## intralayer Pt interstitial in free-standing monolayer 2H-MoTe$_2$
rev-vdW-DF2 results
remark: such values missed their lab check
(2+/+) level relative to the valence band maximum: -0.48 eV
(2+/+) level's depth below the conduction band minimum: 1.59 eV
ε(+2/+1) − E$_{vac}$: -5.56 eV
(+/0) level relative to the valence band maximum: 0.13 eV
(+/0) level's depth below the conduction band minimum: 0.98 eV
ε(+1/0) − E$_{vac}$: -4.95 eV

## C-type yttrium sesquioxide, defect pair of a nitrogen-on-oxygen substitution and a nitrogen-on-oxygen substitution, ground-state structure at each charge state q
DD-r2SCAN results
remark: depends on the cell's size; its two charges lie on unlike sites or axes; not checked against measurements
(4+/3+) level relative to the valence band maximum: 1.35 eV
pressure coefficient of the energy separation from the VBM up to the (+4/+3) level: -16 meV/GPa
pressure coefficient of the (+4/+3) transition level relative to the conduction band, as depth below the CBM: 45 meV/GPa

## aluminium nitride, aluminum interstitial, spin state with total moment 1 μB for defect charge +2 and 0 μB for defect charge +1
r2SCAN results
remark: one charge is never the lowest (negative U); this method missed its lab check
(2+/+) level relative to the valence band maximum: 3.04 eV
(2+/+) level's depth below the conduction band minimum: 1.86 eV

## germanium, substitutional mercury dopant, ground-state structure at each charge state q
DD-r2SCAN results
(−/2−) level relative to the valence band maximum: 0.30 eV
pressure coefficient of the energy separation from the VBM up to the (-1/-2) level: 10 meV/GPa
pressure coefficient of the (-1/-2) transition level relative to the conduction band, as depth below the CBM: 38 meV/GPa
expt.: Ge (Fd-3m): defect level above the valence band = 0.23 eV (for Hg, double acceptor, second level)

## bixbyite In2O3 (Ia-3), Se on O's site, net spin 1 μB at charge +5 and 0 μB at charge +4
DD-r2SCAN results
remark: it has rearranged away from the named sites; one charge is never the lowest (negative U); an unsure charge correction; the host itself traps this carrier about as well
(5+/4+) level relative to the valence band maximum: 0.57 eV
(5+/4+) level's depth below the conduction band minimum: 2.95 eV

## diamond cubic Si (Fd-3m), Sn on Si's site next to Te on Si's site, in its lowest form at each charge
r2SCAN results
(+/0) level relative to the valence band maximum: 0.70 eV
pressure coefficient of the energy separation from the VBM up to the (+1/0) level: -13 meV/GPa
pressure coefficient of the (+1/0) transition level relative to the conduction band, as depth below the CBM: -5 meV/GPa

## α-quartz silicon(IV) oxide (P3$_2$21, No. 154), defect pair of a gallium-on-silicon substitution and an arsenic-on-silicon substitution, ground-state structure at each charge state q
DD-r2SCAN results
remark: the pair may not be bound; its two charges lie on unlike sites or axes; not checked against measurements
(0/2−) level relative to the valence band maximum: 7.38 eV
pressure coefficient of the energy separation from the VBM up to the (0/-2) level: 65 meV/GPa
pressure coefficient of the (0/-2) transition level relative to the conduction band, as depth below the CBM: 64 meV/GPa

## rutile tin(IV) oxide (P4$_2$/mnm, No. 136), scandium-on-tin substitution, ground-state structure at each charge state q
HSEsol results
remark: not checked against measurements
(+/0) level relative to the valence band maximum: 0.23 eV
pressure coefficient of the energy separation from the VBM up to the (+1/0) level: -6 meV/GPa
pressure coefficient of the (+1/0) transition level relative to the conduction band, as depth below the CBM: 59 meV/GPa

## tetragonal hafnium(IV) oxide, vanadium-on-hafnium substitution
DD-RSH-CAM results
remark: less sure for a partly filled d or f shell; a charge may not be stable; this method missed its lab check
(+/0) level relative to the valence band maximum: 2.76 eV
(+/0) level's depth below the conduction band minimum: 4.59 eV
(0/−) level relative to the valence band maximum: 2.97 eV
(0/−) level's depth below the conduction band minimum: 4.38 eV

## gallium mononitride, defect pair of an interstitial fluorine atom and a scandium-on-gallium substitution, spin state with total moment 1 μB for defect charge 0 and 0 μB for defect charge -1
HSE06 results
remark: one charge is never the lowest (negative U)
(0/−) level relative to the valence band maximum: 0.51 eV
(0/−) level's depth below the conduction band minimum: 2.70 eV

## α-Al2O3 (R-3c), C on Al's site, net spin 0 μB at charge +1 and 1 μB at charge 0
HSE06 results
(+/0) level relative to the valence band maximum: 4.75 eV
(+/0) level's depth below the conduction band minimum: 3.36 eV

## zinc monoxide, vanadium-on-zinc substitution, spin state with total moment 1 μB for defect charge +2 and 2 μB for defect charge +1
HSE06 results
(2+/+) level relative to the valence band maximum: 1.40 eV
(2+/+) level's depth below the conduction band minimum: 1.14 eV

## orthorhombic strontium bismuth tantalum oxide (Cmc2$_1$, No. 36), copper-on-bismuth substitution
r2SCAN with HSE06 band edges results
remark: less sure for a partly filled d or f shell; the host's gap is unsure; this method missed its lab check
(3+/0) level relative to the valence band maximum: 0.89 eV
(3+/0) level's depth below the conduction band minimum: 2.88 eV
(0/−) level relative to the valence band maximum: 1.60 eV
(0/−) level's depth below the conduction band minimum: 2.16 eV
(−/2−) level relative to the valence band maximum: 3.27 eV
(−/2−) level's depth below the conduction band minimum: 0.50 eV

## BN (F-43m), C on N's site next to Si on B's site, in its lowest form at each charge
HSE06 results
remark: one charge would lose its carrier to a band; not checked against measurements
(+/0) level relative to the valence band maximum: 0.00 eV
pressure coefficient of the energy separation from the VBM up to the (+1/0) level: 1 meV/GPa
pressure coefficient of the (+1/0) transition level relative to the conduction band, as depth below the CBM: 3 meV/GPa

## CuAu-I ordered InGaAs2 (P-4m2), Te on As's site next to a vacancy of In, an ordered alloy, in its lowest form at each charge
DD-r2SCAN results
remark: not checked against measurements
(−/2−) level relative to the valence band maximum: 0.47 eV
pressure coefficient of the energy separation from the VBM up to the (-1/-2) level: 4 meV/GPa
pressure coefficient of the (-1/-2) transition level relative to the conduction band, as depth below the CBM: 95 meV/GPa

## Mg3CdTe4 (P-43m), Ge on Te's site, an ordered alloy
DD-RSH-CAM results
remark: spin-orbit coupling matters here, and is left out; a charge may not be stable
(2+/+) level relative to the valence band maximum: 1.10 eV
(2+/+) level's depth below the conduction band minimum: 2.25 eV
(+/0) level relative to the valence band maximum: 1.12 eV
(+/0) level's depth below the conduction band minimum: 2.23 eV

## Al1 As4 In3 (P$\bar{4}$3m, No. 215), cadmium-on-aluminum substitution, ordered alloy
r2SCAN+rVV10 with HSE06 band edges + a hydrogenic model with r2SCAN's band mass results
remark: spin-orbit coupling matters here, and is left out; this method missed its lab check
(0/−) level relative to the valence band maximum: 0.04 eV
(0/−) level's depth below the conduction band minimum: 0.99 eV

## 2H-tungsten(IV) selenide, tungsten vacancy, N↑ − N↓ equivalent to 2 μB at q = 0 and 3 μB at q = -1, higher-lying local minimum at q = 0
DD-r2SCAN results
remark: the spin is unsure
(0/−) level relative to the valence band maximum: 0.43 eV
(0/−) level's depth below the conduction band minimum: 1.01 eV

## sinoite (disilicon dinitride oxide), defect pair of an oxygen vacancy and nitrogen on the oxygen site, ground-state structure at each charge state q
DD-r2SCAN results
remark: its two charges lie on unlike sites or axes; not checked against measurements
(+/0) level relative to the valence band maximum: 2.61 eV
pressure coefficient of the energy separation from the VBM up to the (+1/0) level: -87 meV/GPa
pressure coefficient of the (+1/0) transition level relative to the conduction band, as depth below the CBM: 150 meV/GPa

## Fe on Mo's site beside a vacancy of Se in free-standing monolayer 2H-MoSe2
dielectric-dependent range-separated hybrid r2SCAN results
remark: such values missed their lab check
(+/0) level relative to the valence band maximum: 0.64 eV
(+/0) level's depth below the conduction band minimum: 1.80 eV
ε(+1/0) − E$_{vac}$: -5.35 eV
(0/−) level relative to the valence band maximum: 1.54 eV
(0/−) level's depth below the conduction band minimum: 0.89 eV
ε(0/-1) − E$_{vac}$: -4.44 eV

## tetragonal barium metatitanate, bismuth-on-titanium substitution
HSE06 results
remark: the perfect host is probably unstable at 0 K; spin-orbit coupling matters here, and is left out; the host's gap is unsure; this method missed its lab check
(+/−) level relative to the valence band maximum: 1.83 eV
(+/−) level's depth below the conduction band minimum: 1.52 eV

## added Ga atom in a-SiCN:H (H content 21 at.%), mean over the most stable site of each cell
r2SCAN results
remark: not checked against measurements; the glass is a bond-switching model; the guest binds to a flaw of the glass in some cells
(+/0) level relative to the valence band maximum: 2.36 eV

## Mg1 Se2 Zn1 (P$\bar{4}$m2, No. 115), antimony-on-zinc substitution, ordered alloy
HSE06 results
remark: a charge may not be stable; the host's gap may be too narrow
(3+/2+) level relative to the valence band maximum: 0.03 eV
(3+/2+) level's depth below the conduction band minimum: 2.92 eV

## beta-gallium sesquioxide, defect pair of a sulfur-on-oxygen substitution and a magnesium-on-gallium substitution, ground-state structure at each charge state q
r2SCAN results
remark: the pair may not be bound; not checked against measurements
(+/−) level relative to the valence band maximum: 1.13 eV
pressure coefficient of the energy separation from the VBM up to the (+1/-1) level: 6 meV/GPa
pressure coefficient of the (+1/-1) transition level relative to the conduction band, as depth below the CBM: 39 meV/GPa